Computed values

ordered Ge$_{0.2}$Si$_{0.8}$ (R3m, No. 160)
functional: LDA
hole mass (harmonic mean over directions): 0.192 m_e